DFT results

In6PAs2Sb3 (Cm) by optB88-vdW -> calculated energy gap 0.00 eV
SrCuO2 (Cmcm) by DFT (PBEsol) -> density of electronic states g(E) within roughly 0.2 eV on either side of the Fermi level 0.168 states/eV per atom